- Heusler CeCu2In, neutral vacancy on the indium sublattice, cell size N_atoms = 32: PBEsol mean outward NN displacement Δr around the defect 0.080 angstrom, maximum displacement of a host atom from its unrelaxed position 0.080 angstrom
- K3TaNb2O9 in Pm, neutral Nb vacancy (site 1 of 2), 30-atom cell: r2SCAN mean outward NN displacement Δr around the defect 0.103 angstrom, maximum displacement of a host atom from its unrelaxed position 0.200 angstrom
- MgLaCu2Ga2 in C2/m, #12, neutral vacancy on the lanthanum sublattice, cell size N_atoms = 24: r2SCAN mean outward NN displacement Δr around the defect 0.019 angstrom, maximum displacement of a host atom from its unrelaxed position 0.137 angstrom
- ScPdZn4 in F-43m, #216, neutral vacancy on the zinc sublattice, cell size N_atoms = 24: r2SCAN mean outward NN displacement Δr around the defect -0.150 angstrom, maximum displacement of a host atom from its unrelaxed position 0.182 angstrom
- Co5PdNi6 in Cmmm, #65, neutral vacancy on the cobalt sublattice (site 2 of 3), cell size N_atoms = 36: r2SCAN mean outward NN displacement Δr around the defect -0.014 angstrom, maximum displacement of a host atom from its unrelaxed position 0.048 angstrom
- Mg2MnGaN4 in Pmn2_1, #31, neutral vacancy on the nitrogen sublattice (site 2 of 3), cell size N_atoms = 32: r2SCAN mean outward NN displacement Δr around the defect -0.028 angstrom, maximum displacement of a host atom from its unrelaxed position 0.197 angstrom
- Ti4AgCu3Al4 in Amm2, #38, neutral aluminum-on-titanium antisite defect (next to 1 Ag, 5 Al, 6 Cu and 4 Ti), cell size N_atoms = 36: r2SCAN mean outward NN displacement Δr around the defect 0.012 angstrom, maximum displacement of a host atom from its unrelaxed position 0.110 angstrom
- Ta2WVS8 in P3m1, #156, neutral vanadium-on-tantalum antisite defect (site 1 of 2), cell size N_atoms = 36: rVV10 mean outward NN displacement Δr around the defect -0.058 angstrom, maximum displacement of a host atom from its unrelaxed position 0.059 angstrom
- C15 YbFe2, neutral iron-on-ytterbium antisite defect, cell size N_atoms = 24: PBEsol mean outward NN displacement Δr around the defect -0.066 angstrom, maximum displacement of a host atom from its unrelaxed position 0.069 angstrom
- ordered Ba0.8Sr0.2Te in R-3m, #166, neutral strontium-on-barium antisite defect (site 2 of 2), cell size N_atoms = 30: r2SCAN mean outward NN displacement Δr around the defect -0.082 angstrom, maximum displacement of a host atom from its unrelaxed position 0.085 angstrom
- Si3CGe2 in C2221, neutral Si vacancy (next to 1 C), 24-atom cell: r2SCAN (remark: doubtful: the result may have an error that comes from the set-up or the analysis) mean outward NN displacement Δr around the defect 0.350 angstrom
- Pd6CuGa in P4/mmm, #123, neutral vacancy on the palladium sublattice (site 1 of 2), cell size N_atoms = 32: r2SCAN mean outward NN displacement Δr around the defect -0.050 angstrom, maximum displacement of a host atom from its unrelaxed position 0.086 angstrom
- Ga4Al4Te3Se5 in P3m1, #156, neutral vacancy on the tellurium sublattice (site 2 of 3), cell size N_atoms = 48: r2SCAN+D3(BJ) mean outward NN displacement Δr around the defect -0.460 angstrom, maximum displacement of a host atom from its unrelaxed position 0.478 angstrom
- Ti3Rh4Au in R-3m, #166, neutral gold-on-rhodium antisite defect (11-fold site), cell size N_atoms = 32: r2SCAN mean outward NN displacement Δr around the defect 0.040 angstrom, maximum displacement of a host atom from its unrelaxed position 0.090 angstrom
- ordered Zr0.8Ti0.2In in P4/mmm, #123, neutral indium-on-titanium antisite defect, cell size N_atoms = 40: r2SCAN mean outward NN displacement Δr around the defect 0.058 angstrom, maximum displacement of a host atom from its unrelaxed position 0.135 angstrom
- B2 LaIn, neutral vacancy on the lanthanum sublattice, cell size N_atoms = 32: r2SCAN mean outward NN displacement Δr around the defect -0.068 angstrom, maximum displacement of a host atom from its unrelaxed position 0.121 angstrom
- TaNb2WS8 in R3m, #160, neutral vacancy on the sulfur sublattice (site 6 of 8), cell size N_atoms = 36: r2SCAN+D3(BJ) mean outward NN displacement Δr around the defect 0.197 angstrom, maximum displacement of a host atom from its unrelaxed position 0.487 angstrom
- CsRbNa2S2 in P4mm, neutral S vacancy (site 1 of 2), 48-atom cell: r2SCAN mean outward NN displacement Δr around the defect 0.003 angstrom, maximum displacement of a host atom from its unrelaxed position 0.170 angstrom
- Hf2ZrC3 in P-3m1, neutral Zr vacancy, 36-atom cell: r2SCAN mean outward NN displacement Δr around the defect 0.133 angstrom, maximum displacement of a host atom from its unrelaxed position 0.138 angstrom
- half-Heusler HoPtSb, neutral vacancy on the antimony sublattice, cell size N_atoms = 24: PBEsol mean outward NN displacement Δr around the defect 0.138 angstrom, maximum displacement of a host atom from its unrelaxed position 0.138 angstrom
- HfCr2 in Fd-3m, neutral Cr vacancy, 24-atom cell: r2SCAN mean outward NN displacement Δr around the defect -0.027 angstrom, maximum displacement of a host atom from its unrelaxed position 0.064 angstrom
- Hf3Zr2S8Te2 in P-3m1, #164, neutral vacancy on the sulfur sublattice (site 1 of 4), cell size N_atoms = 45: r2SCAN+D3(BJ) mean outward NN displacement Δr around the defect 0.237 angstrom, maximum displacement of a host atom from its unrelaxed position 0.240 angstrom
- Rb2TiBrI5 in I4mm, #107, neutral vacancy on the titanium sublattice, cell size N_atoms = 36: HSE06 (remark: doubtful: the cell's symmetry or starting geometry may have kept it from a lower structure) mean outward NN displacement Δr around the defect -0.176 angstrom, maximum displacement of a host atom from its unrelaxed position 2.011 angstrom
- Co5Si3 in P6_3/mcm, #193, neutral vacancy on the silicon sublattice, cell size N_atoms = 32: PBEsol mean outward NN displacement Δr around the defect -0.022 angstrom, maximum displacement of a host atom from its unrelaxed position 0.146 angstrom